DFT-r2SCAN predicts that triclinic ordered LiAl0.5Ga0.5S0.5Se1.5 (No. 1) has a formation energy of -1.2 eV/atom. DFT-r2SCAN gives cubic TaCo intermetallic (No. 221) (remark: not the ground state) an elastic stiffness constant C12 of 161.8 GPa, an elastic stiffness constant C44 of 107.0 GPa, a maximum local spin moment of 1.669 Bohr magnetons, a Voigt-Reuss-Hill Poisson ratio ν_VRH of 0.305, an isotropic aggregate VP of 5.057 km s⁻¹ and a transverse sound velocity vt of the polycrystalline aggregate of 2.679 km s⁻¹. DFT-PBEsol predicts that hexagonal MnNi6Zn intermetallic (No. 187) (uniaxially strained by -1.2% along [1-100]) has a volume of 11 A^3/atom. PET-OMAD-S (machine-learned potential) gives Cs2TlI3 (Immm) a frequency of the lowest Γ-point optical mode (negative values denote imaginary frequencies) of -27.38 cm-1.